Q: What does ωB97M-V/SMD//B3LYP-D4 give for aqueous Si-O bond breaking by two HF etchant molecules in the Si(CH3)2(OH)-OSi(OH)3 cluster model of low-k carbon-doped oxide (explicit solvation by 3 extra waters, 1 molar etchant in preassociated form, associative channel) (remark: this method missed its lab check)?
A: The gas-phase electronic term ΔE‡_gas of the Gibbs energy of activation at 25 °C is 28.6 kJ mol⁻¹, the continuum solvation contribution to ΔG‡ at 25 °C is -27.9 kJ mol⁻¹, the zero-point correction to the Gibbs free energy barrier at 25 °C is 11.5 kJ mol⁻¹, the ΔH_therm contribution to ΔG‡(25 °C) is -0.5 kJ mol⁻¹ and the -TΔS term in the Gibbs free energy barrier at 25 °C is 54.9 kJ mol⁻¹.

Q: What does ωB97M-V/SMD//B3LYP-D4 give for the aqueous cleavage of the Si-H bond of Si(SiH3)2F-H (a cluster model of silicon) by NH2O⁻ (3 further explicit waters, etchant at 1 mol/L, associative path) (remark: this method missed its lab check)?
A: The gas-phase electronic term ΔE‡_gas of the Gibbs energy of activation at 25 °C is 97.5 kJ mol⁻¹, the continuum solvation contribution to ΔG‡ at 25 °C is -14.7 kJ mol⁻¹, the zero-point correction to the Gibbs free energy barrier at 25 °C is -10.7 kJ mol⁻¹, the ΔH_therm contribution to ΔG‡(25 °C) is -3.3 kJ mol⁻¹ and the -TΔS term in the Gibbs free energy barrier at 25 °C is 8.4 kJ mol⁻¹.

Q: What does ωB97M-V/SMD//B3LYP-D4 give for HF-induced Si–H bond rupture in SiH(OH)2-H in aqueous media (associative attack at 1 molar etchant, with 3 more water molecules included explicitly) (remark: this method missed its lab check)?
A: The gas-phase electronic term ΔE‡_gas of the Gibbs energy of activation at 25 °C is 37.8 kJ mol⁻¹, the continuum solvation contribution to ΔG‡ at 25 °C is -23.2 kJ mol⁻¹, the zero-point correction to the Gibbs free energy barrier at 25 °C is 4.3 kJ mol⁻¹, the ΔH_therm contribution to ΔG‡(25 °C) is -2.0 kJ mol⁻¹ and the -TΔS term in the Gibbs free energy barrier at 25 °C is 50.2 kJ mol⁻¹.

Task: estimate the ωB97M-V/SMD//B3LYP-D4 result for HF2⁻-mediated Si–O bond scission in the SiO2 model cluster Si(OSiH3)(OH)2-OSiH3 in water (associative attack at 1 molar etchant, with 4 more water molecules included explicitly) (remark: this method missed its lab check).
Answer: gas-phase electronic term ΔE‡_gas of the Gibbs energy of activation at 25 °C -118.2 kJ mol⁻¹, continuum solvation contribution to ΔG‡ at 25 °C 80.4 kJ mol⁻¹, zero-point correction to the Gibbs free energy barrier at 25 °C 16.8 kJ mol⁻¹, ΔH_therm contribution to ΔG‡(25 °C) -6.6 kJ mol⁻¹ and -TΔS term in the Gibbs free energy barrier at 25 °C 70.2 kJ mol⁻¹

Task: estimate the ωB97M-V/SMD//B3LYP-D4 result for Ge–Se bond cleavage in GeH2(OH)-SeGeH3 (a cluster model of GeSe) by HBr in aqueous solution (3 additional explicit water molecules, 1 M preassociated etchant, direct pathway without adduct formation) (remark: this method missed its lab check; the vibrations don't confirm a saddle).
Answer: gas-phase electronic term ΔE‡_gas of the Gibbs energy of activation at 25 °C -42.1 kJ mol⁻¹, continuum solvation contribution to ΔG‡ at 25 °C 50.2 kJ mol⁻¹, zero-point correction to the Gibbs free energy barrier at 25 °C 6.1 kJ mol⁻¹, ΔH_therm contribution to ΔG‡(25 °C) 1.8 kJ mol⁻¹ and -TΔS term in the Gibbs free energy barrier at 25 °C 51.1 kJ mol⁻¹

Task: estimate the ωB97M-V/SMD//B3LYP-D4 result for the aqueous oxidation of the Si-Ge bond of SiH2(GeH3)-GeH3 (a cluster model of SiGe) by H2O2 (4 further explicit waters, etchant at 1 mol/L, one-step oxidation) (remark: this method missed its lab check; ωB97M-V's barriers for Ge and SiGe are far above those from measured etch rates).
Answer: gas-phase electronic term ΔE‡_gas of the Gibbs energy of activation at 25 °C 90.7 kJ mol⁻¹, continuum solvation contribution to ΔG‡ at 25 °C -9.9 kJ mol⁻¹, zero-point correction to the Gibbs free energy barrier at 25 °C -4.0 kJ mol⁻¹, ΔH_therm contribution to ΔG‡(25 °C) 0.4 kJ mol⁻¹ and -TΔS term in the Gibbs free energy barrier at 25 °C 51.8 kJ mol⁻¹

Task: estimate the ωB97M-V/SMD//B3LYP-D4 result for H3O⁺-mediated Si–N bond hydrolysis in SiF3–NHCH3 (SiCN cluster model) in aqueous solution (associative attack at 1 molar etchant, with 3 more water molecules included explicitly) (remark: this method missed its lab check; probably too high, as the hydronium must stay beside the bond; ωB97M-V's Si-N barriers are far below those from measured etch rates).
Answer: gas-phase electronic term ΔE‡_gas of the Gibbs energy of activation at 25 °C 59.0 kJ mol⁻¹, continuum solvation contribution to ΔG‡ at 25 °C 29.0 kJ mol⁻¹, zero-point correction to the Gibbs free energy barrier at 25 °C -13.8 kJ mol⁻¹, ΔH_therm contribution to ΔG‡(25 °C) 4.1 kJ mol⁻¹ and -TΔS term in the Gibbs free energy barrier at 25 °C -12.3 kJ mol⁻¹